First-principles data

| Formula | Space group | System | Theory | Remark | Result |
|---|---|---|---|---|---|
| a shorted capacitor of polar (Pca21) Hf0.5Zr0.5O2 (001) between Mo(110) electrodes | - | 8 cation planes thick, ordered alloy, bcc Mo strained to fit the film, abrupt single-domain model, polarization counted from cubic fluorite, with Pt in place of the metal of the electrode's first plane at its top interface, polarized toward the top interface | RPBE on r2SCAN+rVV10 geometries | the same calculation in HSE06 missed its lab check; an electrode reconstructed | Schottky barrier for electrons Φ_Bn (P away from the contact) 1.63 eV; Schottky barrier for electrons Φ_Bn (P toward the contact) 2.94 eV; p-type SBH (polarization away from the interface) 2.58 eV; Φ_p (P pointing toward the interface) 1.26 eV |
| β-Si3N4 | - | Pd-for-Si substitution, net charge +1, electron spin 1/2, roughly Cs local symmetry | DD-PBE0 on HSE06 geometries | - | total net spin on nitrogen atoms 0.63 electrons; total net spin on palladium atoms 0.34 electrons; total net spin on silicon atoms 0.03 electrons |
| amorphous In-Zn oxide (In:Zn = 1:5) | - | Zn atom (bonded to 4 O at 1.93 to 2.01 Å) (the higher in coupling of 2 such), defect-free, quenched sample 4 | HSE06 on r2SCAN geometries | such values missed their lab check; a learned potential made the glass | C_Q(⁶⁷Zn) 5.3 MHz |
| orthorhombic Hf0.5Zr0.5O2(100)/amorphous SiO2 stack | - | O atom (bonded to 1 Si at 1.66 Å, 1 Al at 1.84 Å and 1 Zr at 2.24 Å; bonded to the added Al; 0.1 Å into the orthorhombic Hf0.5Zr0.5O2 from the interface) at an O vacancy with 2 Al in place of Zr and Hf beside it (charge 0; 1.2 Å into the orthorhombic Hf0.5Zr0.5O2 from the interface) in a stack | PBEsol ΔSCF on HSE06 geometries | atoms' shifts narrowly missed their lab check; one small model of the interface; the alloy is an ordered stand-in | O 1s core-level shift relative to the same atom in the defect-free structure 0.50 eV; initial-state contribution to the O 1s core-level shift relative to the same atom without the defect 0.27 eV; final-state relaxation contribution to the O 1s BE shift vs. the same atom with no defect 0.23 eV |
| TiBr4 on the Al-terminated (110) surface of γ-TiAl bearing 7.3 Br atoms per nm² | - | lateral cell area: 1.37 nm² | RPBE//rev-vdW-DF2 | the same calculation in rev-vdW-DF2 missed its lab check on clean surfaces; the surface itself rearranges; an adsorbed state may be short-lived; the layer has a lower arrangement that the search missed; may include a further rebuilding of the surface; it binds differently on the clean surface | E_ads − E_ads(clean surface), positive if weaker 1.80 eV |
| Si3H8* dissociation to SiH3SiHSiH3* + H* over F-precovered (15.4 nm⁻²), Si-terminated C54-TiSi2(111) | - | lateral cell area: 1.36 nm² | harmonic transition-state theory on RPBE//rev-vdW-DF2 | the layer has a lower arrangement that the search missed; the surface itself rearranges; counts from the reactant's rearranged layer; the top may be too high, as its layer is in a higher form than the reactant's; may include a further rebuilding of the surface | log10(reaction probability per collision from the gas) at 300 °C, site blocking by the layer ignored -31.5 |
| reaction Sc(acac)3* → Sc(CH3C(O)CHC(CH2)O)(acac)2* + H* on Al/Sc-terminated Al3Sc(111) precovered with 10.3 Sc per nm² | - | 2.03 nm² cell, acac: acetylacetonate | RPBE//rev-vdW-DF2 | the surface itself rearranges | E_a,app (from the gas-phase reactant) -5.74 eV |
| wurtzite AlN | P63mc | W on Al's site, net spin 3 μB at charge 0 and 4 μB at charge -1 | hybrid DFT (HSE06) | the spin is unsure | (0/-) defect level above the top of the valence band 4.56 eV; (0/-) defect level below the bottom of the conduction band 1.04 eV |
| gas-phase oxidative-addition TS for PtCl2(CO) + H2S → PtH(SH)Cl2(CO) | - | reaction path with spin multiplicity 1 | ωB97X-D3(BJ) | - | breaking S–H bond length 2.16 Å; MBO of the breaking S–H bond 0.24; incipient Pt–S bond distance 2.26 Å; BO_Mayer(Pt–S) of the forming bond 0.94; incipient Pt–H bond distance 1.54 Å; BO_Mayer(Pt–H) of the forming bond 0.78 |
| Zn-doped antipolar orthorhombic Pbca Hf0.5Zr0.5O2 with 3.12% Zn on the cation sites and 1.56% charge-compensating O vacancies on the O sites | - | -2% biaxial strain relative to the polar phase's (111) plane, lowest-energy orientation for this phase, one Zr16Hf15ZnO63 SQS cell | HSE06 on r2SCAN+rVV10 geometries | not checked against measurements | energy relative to the polar o-phase (Pca2_1) film -14.7 meV per formula unit |
| Al1 C1 Ta2 | P63/mmc, #194 | interstitial Cl (Cl_i) diffusion, direction of maximum diffusivity, lying in (001), in 1 bar HCl + 1 bar H2, extrapolated from the dilute limit ignoring compound formation | r2SCAN+rVV10 + harmonic transition-state theory on rescaled r2SCAN geometries and vibrations | not checked against measurements | base-10 logarithm of the permeability in atoms per meter per second at 100 °C -55.3; base-10 logarithm of the permeability in atoms per meter per second at 400 °C -23.0; base-10 logarithm of the permeability in atoms per meter per second at 800 °C -7.9 |
| Ti interstitial in a-Al2O3 | - | charge +4 e, most stable site in each amorphous cell, cell-averaged | DFT (r2SCAN) | this method missed its lab check; a learned potential made the glass | shortest interatomic distance from Ti 1.79 Å |
| regular Si-N bond near the nitridated SiO2/4H-SiC interface on either polar face of 4H-SiC | - | 1.2 Å into the 4H-SiC from interface 2, the C face, (000-1), of 4H-SiC against nitrided SiO2, total charge 0, reaction: Si-N + H2 → Si-H + H-N | HISS | one path at one site in one model; not checked against measurements | barrier for the forward reaction 1.87 eV; activation energy for the reverse reaction, E_a,r 0.95 eV; reaction energy (negative = exothermic) 0.92 eV |
| Si0.5Ge0.5(100)-(2×1):Cl with one Cl per dimer atom | - | C atom (in CH3AlCl; bonded to 3 H and Al) of reacted AlMe2Cl (split into CH3AlCl2 (with Cl from the slab, on Cl) and CH3 (on Si)), at a coverage of 0.82/nm² | HSE06 ΔSCF on r2SCAN+rVV10 geometries | its lab check passed, but had no case like this; one random arrangement of the alloy; other products may be lower | C 1s binding energy (referenced to the vacuum level of the adsorbate-free surface, calibrated to one measured line) 288.70 eV |
| β-Ga2O3 | - | F–Li complex (F_O–Li_Ga), charge +2, spin 3/2, on the Ga site with 4 O at a mean 1.84 Å and the O site with 4 Ga at a mean 2.01 Å, about Cs symmetry, nucleus: Li with 1 F at 1.79 Å and 3 O at 1.88 to 1.89 Å, part of the defect, 1.88 Å from the atom with the most spin | r2SCAN on HSE06 geometries | the ground state is unsure | a_iso(⁷Li) -3.45 MHz; dipolar HFCC A_dip of ⁷Li (A∥ = A_iso + 2A_dip) -0.77 MHz; ⁷Li quadrupolar coupling constant C_Q -0.07 MHz; Voronoi spin population of the atom -0.009 electrons |
| crystalline BAs (F-43m) containing 6.25 Ge_As impurities per hundred As sites (2.3×10²¹ cm⁻³) | - | without spin-orbit coupling, periodic arrangement of neutral dopant atoms, undoped bulk r2SCAN cell dimensions | HSE06 on r2SCAN geometries | not checked against measurements; the Fermi level is uncertain | energy difference between the valence band edge and the Fermi level (E_v − E_F) 0.568 eV; depth of the Fermi level below the CBM 2.219 eV |
| hydroxylated α-cristobalite SiO2(101) (single silanols, 4.9 OH/nm²) | - | C atom (in C4H10AlO3; bonded to 2 H, O and C) of the adsorbed product of the step O-AlEt2* + O3 → O-AlEt(OOOEt)* (earlier: AlEt3 monomer binds at O-H and loses Et as C2H6), at a coverage of 0.61/nm² | r2SCAN+rVV10 | the product may have lower forms | r(C-H) 1.09 Å; r(C-O) 1.43 Å; d_C-C 1.51 Å; height above the topmost non-hydrogen atom of the adsorbate-free surface 1.1 Å |
| a single In adatom on Ag(111) | - | unreacted with the surface | r2SCAN+rVV10 | this method missed its lab check | adatom adsorption energy vs. free atom, sign chosen so that positive means bound 2.41 eV |
| CCHCHCHCCHCHC(a) → CCHCHCCCHCHC(a) + H(a) on the Pt(111) facet | - | - | RPBE//rev-vdW-DF2 | not checked against measurements | energy change of the surface reaction, each species adsorbed on its own -0.25 eV |
| amorphous InGaO_x (In/Ga = 3/1) | - | In atom (with a share of the trapped electrons; neighbours O at 2.05, 2.22, 2.23, 2.39 and 2.42 Å; nearest metal In at 2.95 Å; 4.48 Å from the defect) at interstitial H (charge -1; as a hydroxyl; nearest metals Ga at 2.3 Å, In at 2.7 Å, In at 2.8 Å, In at 2.9 Å and In at 3.1 Å) | r2SCAN ΔSCF | not checked against measurements; a learned potential made the glass; metals trap two of the electrons, and in HSE06 such forms are almost never as stable as charge +1; includes a lasting rearrangement of the glass; without the cell's charged background, about 0.2 eV higher per unit of positive charge | indium 3d core-level binding energy minus its mean value in the film without defects -0.12 eV |
| dissociation of adsorbed NH3 into adsorbed NH2 and H on CH2CHCH2-precovered Ir(111) (1.9 CH2CHCH2 per nm²) | - | lateral cell area: 1.03 nm² | harmonic transition-state theory on RPBE//rev-vdW-DF2 | - | decadic logarithm of the forward rate coefficient in s⁻¹ at 200 °C 1.5; decadic logarithm of the forward rate coefficient in s⁻¹ at 300 °C 3.5; decadic logarithm of the forward rate coefficient in s⁻¹ at 400 °C 4.8; base-10 logarithm of the per-site reverse rate constant in s⁻¹ at 300 °C and unit coverages 6.6 |
| bare Al(111) slab | - | surface Al atom (bonded to 7 Al, and to O of the adsorbate; 0.3 Å above the adsorbate-free surface's top heavy atom) beside intact adsorbed RuO4, at a coverage of 0.91/nm² | PBEsol ΔSCF on r2SCAN+rVV10 geometries | its lab check passed, but had no case like this; at best metastable, as a reacted form is lower | binding energy of the Al 2p3/2 photoemission line (zero at the Fermi level, calibrated using one measured line) 72.77 eV; Al 2p3/2 binding energy shift relative to the substrate peak 0.13 eV |
| rhombohedral LaAlO3 | R-3c, #167 | Si interstitial | r2SCAN with HSE06 band edges | a lower state may be missing; an unsure finite-size correction; a charge may not be stable | ZPL position for hole capture by a center of charge +3 3.11 eV; Franck–Condon shift for hole capture at charge +3 1.92 eV; average phonon energy for hole capture in charge state +3 49 meV; ΔE_b (classical, nonradiative hole capture, q = +3) 0.18 eV; emission linewidth at 300 K for hole capture by the +3 charge state 0.84 eV |
| Ti | P63/mmc, #194 | free-standing 0.61 nm diameter [2-1-10] nanowire, 5 atoms per period | RPBE on rescaled r2SCAN geometries | partly reconstructed from the ideal cut | maximum magnetic moment per atomic site 1.53 Bohr magnetons; minimum local magnetic moment (negative if antiparallel to the largest) -0.16 Bohr magnetons; sum of local magnetic moments per 5-atom cell 1.67 Bohr magnetons |